Simulation summary

According to DFT-LDA, Sr2IrZn (space group R3m, #160) has an energy of formation of -0.24 eV/atom.

At the hybrid DFT (HSE06) level, ordered Ge0.9Si0.1 (space group I-4, #82) shows an energy of formation of 0.01 eV/atom.

At the PET-OMAD-S (machine-learned potential) level, ZrAgInSn (space group Pmmm, #47) shows a bulk modulus of 91 GPa.

At the PET-MAD-S 1.6 (machine-learned potential) level, CsY2TlSe4 (space group P-6m2, #187) (+1% uniaxial strain along [0001]) shows a volume of 31.1 Å³/atom.

According to DFT (PBEsol), InGa3AlN5 (space group R3m) (-1.6% biaxial strain in the (0001) plane) (remark: without LO-TO splitting) has a top optical phonon of 777 cm-1.

According to PBEsol+DMFT, Mg2AuRh (space group Fm-3m) has a computed band gap of 0.00 eV.

According to MACE-MPA-0 (machine-learned potential), Ti4Fe (space group I4/m) has an elastic constant C44 of 35.73 GPa, a Poisson's ratio (Hill average) of 0.376, a longitudinal speed of sound in a polycrystal of 5.781 km/s, a transverse speed of sound in a polycrystal of 2.576 km/s and an elastic Debye temperature of 348.7 K.

According to DFT (r2SCAN), B5P2AsBi2 (space group C2, #5) (at 5 GPa) has a lowest optical phonon at the zone centre (negative if imaginary) of 123.7 cm⁻¹, a mean electronic relative permittivity of 11.71 and a long-wavelength refractive index (mean over directions) of 3.422.

According to DFT (PBEsol), AgIr7 (space group P4/mmm, #123) has a lowest optical phonon at the zone centre (negative if imaginary) of 52.70 cm⁻¹.

At the CHGNet 0.3.0 (machine-learned potential) level, B20 RuSi (-1.5% uniaxial strain along [001]) shows an energy relative to the unstrained cell of -8.312 meV/atom and a uniaxial stress, positive in tension of -0.307 GPa.

According to DFT (r2SCAN), ordered Rb0.25K0.5Na0.25I (space group P2/m, #10) has a hole mass (harmonic mean over directions) of 1.075 m_e.

At the DFT (r2SCAN) level, Y3NiCu2Al3 (space group P-62m) shows a volume of 18.7 Å³/atom.

According to DFT (PBEsol), IrPt2 (space group Immm) (remark: without LO-TO splitting) has a top optical phonon of 167 cm-1.

At the MS-PBEl level, ordered Mg0.4Zn0.4Cd0.2O (space group Cm, #8) shows a hole mass (harmonic mean over directions) of 1.307 m_e and an energy of mixing from Mg2Zn3O5 and Mg2Cd3O5 in the Imm2 structure of 4.570 meV/atom.

According to DFT (PBEsol), YSc2InN4 (space group Pmmm, #47) has a volume of 12.4 Å³/atom.

According to hybrid DFT (HSE06), La2AuAg3 (space group Pmm2, #25) (at 1 GPa) (remark: without LO-TO splitting) has a top optical phonon of 157 cm-1.